Computed values

the gas-phase ion-pair formation e⁻ + Ru(chd)(CO) → Ru(CO)⁻ + chd⁺ + e⁻, chd: 1,3-cyclohexadiene by r²SCAN-D4//ωB97X-D3(BJ) (remark: not checked against measurements) => thermochemical threshold at 0 K 9.23 eV
two-atom system of uncharged Cl and Pt in free space, lowest-energy state found, classical scattering from the repulsive branch, Pt incident on Cl at rest, as a function of laboratory energy by scalar-relativistic r²SCAN (remark: not checked against measurements) => stopping cross section due to elastic nuclear collisions at 650 eV 685 eV Å², stopping cross section due to elastic nuclear collisions at 1951 eV 1320 eV Å², stopping cross section due to elastic nuclear collisions at 6503 eV 2420 eV Å², stopping cross section due to elastic nuclear collisions at 19509 eV 3740 eV Å²
amorphous In-Ga-Zn-O (In:Ga:Zn = 4:2:3), O atom (bonded to 3 In and 1 Ga; 3.17 Å from the defect) at an O vacancy holding one H (charge -1; as H on metal; the missing O was bonded to 2 In and 1 Ga; nearest metals In at 1.9 Å, In at 2.1 Å, Ga at 2.9 Å, In at 3.1 Å and Ga at 3.2 Å) by r2SCAN (remark: such values missed their lab check; a learned potential made the glass; it may ionize in a larger cell; metals trap two of the electrons, and in HSE06 such forms are almost never as stable as charge +1; includes a lasting rearrangement of the glass; the sign means little, as η is near 1) => ¹⁷O NMR quadrupolar coupling parameter C_Q -4.04 MHz, quadrupolar asymmetry parameter ηQ 0.91
initially bare Si0.5Ge0.5(100), with buckled dimers (p(2×2)), after adsorbing 6.5 HCl per nm², removal of one surface atom as SiCl4(g), 1.23 nm² supercell by RPBE//r²SCAN+rVV10 (remark: not checked against measurements; a rebuilt layer, which a real surface needn't reach; an upper bound; one random arrangement of the alloy) => energy of removal at the most favourable site found, using surface ligands where any are needed 1.18 eV
gas-phase dissociative ionization e⁻ + Ru(MeCp)(dmpd) → Ru(MeCp)⁺ + dmpd + 2 e⁻, dmpd: 2,4-dimethylpentadienyl by B2GP-PLYP-D3(BJ)//ωB97X-D3(BJ) (remark: not checked against measurements; spin-contaminated) => thermochemical threshold at 0 K 11.11 eV
hydroxyl-covered (0001) face of alpha-Al2O3 with 15.3 bridged OH groups/nm², band of the O-H stretch of OH bonded to two Al and Hf (one mode per cell) at the reacting site after the step O-H* + Hf(OMe)4 → O-Hf(OMe)3* + MeOH, 1.4 nm² surface cell by r²SCAN+rVV10 (remark: the product may have lower forms) => mean bond length ⟨r⟩ of the stretching bonds 0.968 Å, longitudinal interatomic force constant (Cartesian IFC) of the bond 46.0 eV/Å²
underdense amorphous InGaZnO4 of density 5.53 g/cm³, O atom (neighbours Ga at 1.82 Å (which has 4 O), Zn at 2.02 Å (5 O), In at 2.08 Å (5 O); 2.38 Å from the defect) at an O vacancy (charge +2; the missing O was bonded to 1 In and 2 Ga; nearest metals In at 2.3 Å, Ga at 2.5 Å, Zn at 2.9 Å, Ga at 3.1 Å and Ga at 3.5 Å) by HSE06 on r²SCAN geometries (remark: such values missed their lab check; a learned potential made the glass) => ¹⁷O NMR quadrupolar coupling parameter C_Q 5.95 MHz, quadrupolar asymmetry parameter ηQ 0.47
Al(CH3CH(CH2)CH3)3F adsorbed on Al/Ir-terminated IrAl(110) by rev-vdW-DF2 (remark: this method missed its lab check; a bond is so stretched that an adsorbate may be little more than its pieces) => ΔE_form (ref. Al(s), CH4(g), HF(g), H2(g)) 4.67 eV
aminated m-HfO2(001) (3.8 bridging NH2, 3.8 bridging OH per nm²) with adsorbed BCl3, adsorbed as the whole molecule, 0.95 per square nanometre by ωB97M-V//r²SCAN+rVV10 (remark: not checked against measurements; the surface is metastable, as it has a lower form) => adsorption energy, defined as E(adsorbate/surface) − E(surface) − E(free adsorbate) -1.76 eV
Cu2O(100) with 5.6 bridging OH per nm² (a model of copper's native oxide), reaction O-[C4H12NSi]* + Ru(EtCp)2 → O-Ru(EtCp)* + [C4H12NSi]EtCp (Ru(EtCp)2 = bis(ethylcyclopentadienyl)ruthenium) at a full inhibitor layer of bis(dimethylamino)dimethylsilane (bound by SiMe2(NMe2)2 + H* → SiC4H12N* + C2H7N; 1.4 per nm²), less one molecule per cell,, 1.43 nm² cell, gas at 10 Pa by transition-state theory on optB88-vdW//r²SCAN+rVV10 (remark: not checked against measurements; from a constrained structure, not a true saddle; the final products' energy is unknown; with estimated vibrations) => log10(r_net / s⁻¹) per site at 150 °C, competing reactions neglected -42.1, log10(r_net / s⁻¹) per site at 250 °C, competing reactions neglected -32.8, log10(r_net / s⁻¹) per site at 350 °C, competing reactions neglected -27.6
intermediate species in Ge–S bond rupture through attack of OH⁻ on GeH2(OH)-SGeH3 (a molecular model of GeS2) in aqueous medium, 3 further explicit waters, etchant at 1 mol/L, associative path; at this point: adduct by B3LYP-D4/C-PCM => r(Ge–S_leaving) 2.616 Å
originally adsorbate-free diamond(100) with rows of non-buckled dimers in 2×1 order, with 11.9 F nm⁻² added by adsorption, removal of one surface atom as CF(g), 1.01 nm² supercell by HSE06//r²SCAN+rVV10 (remark: not checked against measurements; an upper bound; r2SCAN+rVV10's magnetism here may be an artefact) => energy of removal at the most favourable site found, using surface ligands where any are needed 8.73 eV
NiSi2 (Fm-3m), Al on Si's site by r2SCAN (remark: not checked against measurements; the real crystal may never be dilute in its defects) => formation energy relative to the most stable Al site in the extreme Ni-rich limit, where a native defect has zero formation energy 0.00 eV, formation energy relative to the most stable Al site in the extreme Si-rich limit, where a native defect has zero formation energy 0.00 eV, E_f − E_f,min for Al sites at mid-range chemical potentials 0.00 eV
polar o-Hf0.5Zr0.5O2 with 6.25% of the cations replaced by Lu and 1.56% of the O sites left vacant as compensation, cell and ions relaxed to zero stress, single Hf15Zr15Lu2O63 SQS cell by r2SCAN (remark: not checked against measurements) => one third of the trace of the optical dielectric tensor 4.80
clean (100)-oriented MgO surface, surface O atom (bonded to 5 Mg, and to Zn of the adsorbate; 0.1 Å above the adsorbate-free surface's top heavy atom) beside intact adsorbed ZnEt2, 0.71 nm⁻² coverage by HSE06 ΔSCF on r²SCAN+rVV10 geometries (remark: its lab check passed, but had no case like this) => O 1s XPS peak position on a binding-energy scale zeroed at the adsorbate-free surface's vacuum level and calibrated with one measured line 533.95 eV, XPS chemical shift of O 1s from the substrate component 0.25 eV
initially bare Cu(110), after adsorbing 5.6 Br per nm², reaction HBr(g) → Br(surface) + 1/2 H2(g), 0.72 nm² cell by r²SCAN+rVV10 (remark: this method missed its lab check) => integral reaction energy at this coverage, averaged from zero coverage -1.89 eV